HSE06 run on Te on Si's site near the interface of pseudomorphic Si0.75Ge0.25 on Si(001), 2.0 Å into the Si from interface 1, at a site bonded to 4 Si (remark: one site in one model; this method missed its lab check) finished: trap energy ET − Ev in Si0.75Ge0.25 band-edge reference, vertical transition 0 → +1 = 0.73 eV, structural relaxation energy after vertical charging, q = 0 to q = +1 = 0.01 eV, 1D configuration coordinate offset ΔQ, charge states +1/0 = 0.3 amu^½ Å
HSE06 run on near-interface V_Ge for HfO2/SiO2 on Si0.75Ge0.25(001) with the in-plane lattice constant of Si, 3.1 Å into the Si0.75Ge0.25 from interface 4, the lower (001) face of Si0.75Ge0.25 against SiO2, at a site bonded to 2 Ge + 2 Si (remark: one site in one model; not converged with the cell's size; this method missed its lab check) finished: trap energy ET − Ev in Si0.75Ge0.25 band-edge reference, vertical transition +1 → 0 = 0.24 eV, structural relaxation energy after vertical charging, q = +1 to q = 0 = 0.21 eV, 1D configuration coordinate offset ΔQ, charge states +1/0 = 6.6 amu^½ Å